Simulation summary

Q: What does LDA give for CoNiCu4 (P2/m, no. 10) (remark: doubtful: it includes the strain energy of another functional's geometry)?
A: The E_mix (ref. NiCu2 and CoCu2, both P-3m1) is 13.55 meV/atom.